Simulation summary

r2SCAN+U gives the Fe₂CaBaO₅(102) surface [P4/mmm, #123] a surface energy of 1.29 J/m2.
DFT-r2SCAN gives the Ga₄CaO₇(100) surface [C2/c, #15] a surface energy of 1.22 J/m2.
r2SCAN+rVV10 gives the (100) surface of KNa3Ge12P12 [P4/m] a surface energy of 0.20 J/m2.
DFT-r2SCAN gives the Ti₂Bi₂O₇(113) surface [P4₁2₁2, #92] a surface energy of 0.83 J/m2.
r2SCAN+rVV10 gives the Os₂TaHf(110) surface [Fm3̄m, #225] a surface energy of 2.39 J/m2.
r2SCAN+rVV10 predicts that the B₅Se₂S₃(0001) surface [R3̄m, #166] has a surface energy of 0.15 J/m2.
DFT-r2SCAN gives the (01-13) surface of Mn2CoAs3 [P-3m1] a surface energy of 0.98 J/m2.
DFT-r2SCAN gives the GaBe₂PN₄(101) surface [I4̄, #82] (remark: may be polar) a surface energy of 2.73 J/m2.
r2SCAN+rVV10 predicts that the AgNa₂Sb(310) surface [Cmcm, #63] has a surface energy of 0.58 J/m2.
DFT-r2SCAN predicts that the GaZrRu₂(100) surface [P4/mmm, #123] has a surface energy of 2.21 J/m2.
r2SCAN+rVV10 gives the GaTlI₄(111̄) surface [P2₁/c, #14] a surface energy of 0.15 J/m2.
r2SCAN+rVV10 predicts that the half-Heusler PbPtZr(331) surface (remark: may be polar) has a surface energy of 1.93 J/m2.
DFT-r2SCAN gives the calcite-type GaBO₃(101̄4) surface a surface energy of 0.87 J/m2.
DFT-r2SCAN gives the AlRe₄Ta₃(101) surface [I4/mmm, #139] a surface energy of 3.41 J/m2.
DFT-r2SCAN predicts that the Mo₇TaN₁₂(130) surface [Cm, #8] has a surface energy of 2.17 J/m2.
DFT-r2SCAN gives the TiAlAcSrO₆(110) surface [F4̄3m, #216] (remark: may be polar) a surface energy of 4.15 J/m2.
DFT-r2SCAN gives the AlCdNaP₂(001) surface [P2/m, #10] a surface energy of 0.47 J/m2.
DFT-r2SCAN gives the Sn₃AgTe₄(110) surface [Pm3̄m, #221] a surface energy of 0.27 J/m2.
DFT (LDA) gives the (0001) surface of Mg2V2C [P-3m1] a surface energy of 0.83 J/m2.
r2SCAN+rVV10 gives the IrPrTe(100) surface [F4̄3m, #216] a surface energy of 1.10 J/m2.
DFT-r2SCAN gives the wolframite-type TaGaO₄(111̄) surface a surface energy of 1.04 J/m2.
DFT-r2SCAN predicts that the AlMnSi(111) surface [P4/nmm, #129] has a surface energy of 1.49 J/m2.
DFT-r2SCAN gives the Zn₄Li₃AsS₈(112) surface [P4̄, #81] a surface energy of 0.51 J/m2.
DFT-r2SCAN predicts that the N₄H₁₆KMgZn₆In₂F₂₁(201) surface [C2, #5] has a surface energy of 0.50 J/m2.